crystal & case & functional & remark & log10 of an upper bound on the high-pressure rate constant in s⁻¹ (200 °C) & log10 of an upper bound on the high-pressure rate constant in s⁻¹ (300 °C) & log10 of an upper bound on the high-pressure rate constant in s⁻¹ (400 °C) \\
\hline
gas-phase reaction B(NMe2)2(OiPr) → B(NMe2)2 + OiPr & - & a collision-limit estimate on ωB97M-V//PBE0-D3(BJ) & not checked against measurements & -39.3 & -28.9 & -21.5 \\
the gas-phase reaction SeMe2 → SeMe + Me & - & a collision-limit estimate on ωB97M(2)//PBE0-D3(BJ) & not checked against measurements & -11.5 & -6.4 & -2.8 \\
gas-phase reaction SF6 → SF5 + F & - & a collision-limit estimate on r2SCAN-D4//PBE0-D3(BJ) & not checked against measurements & -25.8 & -17.9 & -12.4 \\
the gas-phase reaction IrF6 → IrF5 + F & - & a collision-limit estimate on PBE0-D3(BJ) & not checked against measurements & -14.9 & -9.0 & -4.9 \\
the gas-phase reaction GeCl3(NCO) → GeCl3 + NCO & - & a collision-limit estimate on r2SCAN-D4//PBE0-D3(BJ) & not checked against measurements & -21.1 & -14.2 & -9.4 \\
the gas-phase reaction TiCl3(NHMe) → TiCl3 + NHMe & - & a collision-limit estimate on ωB97M-V//PBE0-D3(BJ) & not checked against measurements; unsure, as CCSD(T) disagrees & -13.9 & -8.2 & -4.3 \\
the gas-phase reaction Ge(iPr-amd)2 → Ge(iPr-amd) + iPr-amd & iPr-amd: N,N'-diisopropylacetamidinato & a collision-limit estimate on r2SCAN-D4//PBE0-D3(BJ) & not checked against measurements & -7.2 & -2.0 & 1.6 \\
gas-phase reaction SbH → Sb + H & - & a collision-limit estimate on CCSD(T)//PBE0-D3(BJ) & not checked against measurements & -11.4 & -6.8 & -3.6 \\